Computed values

PET-MAD-S 1.6 (machine-learned potential) run on C1 N4 Nb1 Zr4 [Cm], neutral C self-interstitial, 30-site supercell, all Δμ = 0 relative to the elemental phases finished: defect formation energy = 3.73 eV
PBEsol run on Cr2 Mn1 Se4 [Fd-3m], neutral interstitial O, 28-site supercell, all Δμ = 0 relative to the elemental phases finished: defect formation energy = -0.60 eV
N12 run on In6 S1 Se8 [Cm], neutral In vacancy (site 2 of 6), 45-site supercell, all Δμ = 0 relative to the elemental phases (remark: doubtful: it includes the strain energy of another functional's geometry) finished: defect formation energy = 2.81 eV
HSE06 run on Ta3NbW2Ru2 [Pmm2], neutral W-on-Ta antisite (site 1 of 3), 32-atom cell, from the pure elements (remark: doubtful: it includes the strain energy of another functional's geometry) finished: defect formation energy = 1.12 eV
PBEsol run on Mg2 Pd1 Sc2 [I4/mmm], neutral Sc antisite on the Pd site, 25-site supercell, all Δμ = 0 relative to the elemental phases finished: defect formation energy = 2.39 eV
vdW-DF-C09 run on Ge4 Ta1 Zr5 [P4/m], neutral Zr vacancy (4-fold site), 30-site supercell, all Δμ = 0 relative to the elemental phases (remark: doubtful: it includes the strain energy of another functional's geometry) finished: defect formation energy = 3.18 eV
r2SCAN+SOC run on Al1 La1 Zn1 [C2/m], neutral Al vacancy, 24-site supercell, all Δμ = 0 relative to the elemental phases (remark: doubtful: it includes the strain energy of another functional's geometry) finished: defect formation energy = 1.86 eV
r2SCAN+D3(BJ)-ATM run on Cd1 Mg1 Te10 Zn8 [P1], neutral Zn antisite on the Te site (site 8 of 10), 40-site supercell, all Δμ = 0 relative to the elemental phases (remark: doubtful) finished: defect formation energy = 3.72 eV
r2SCAN-L run on Ga2 Mg1 Pd4 Sc1 [R-3m], neutral Sc vacancy, 32-site supercell, all Δμ = 0 relative to the elemental phases (remark: doubtful: it includes the strain energy of another functional's geometry) finished: defect formation energy = 2.21 eV
PBEsol run on Ta3 Ti1 V8 [P3m1], neutral vanadium antisite on the Ta site (next to 3 Ta, 1 Ti and 12 V), 36-site supercell, all Δμ = 0 relative to the elemental phases finished: defect formation energy = 0.75 eV
SevenNet-l3i5 (machine-learned potential) run on Cs1 Se3 V1 [C222_1], neutral vanadium self-interstitial, 40-site supercell, all Δμ = 0 relative to the elemental phases finished: defect formation energy = -1.23 eV
HSE06 run on Te3 Ti2 [R-3], neutral Te antisite on the Ti site (7-fold site), Te-rich case, periodic cell with 30 atoms (remark: doubtful: it includes the strain energy of another functional's geometry) finished: defect formation energy = 2.10 eV